Computed values

We ran DFT-r2SCAN on LaYNiMnO6 (P-1, No. 2) and found that its theoretical least direct gap is 2.04 eV.
We ran DFT-HSE06 on RbCrH2O (Ama2, No. 40) and found that its formation energy is -0.86 eV per atom.
We ran DD-r²SCANH with spin-orbit coupling on HgPdF4 (I4/mcm, No. 140) and found that its theoretical band gap is 3.47 eV.
When ordered In0.5Al0.5P (I-42d, No. 122) is calculated with r²SCANh, the volume is 22.8 Å³ per atom.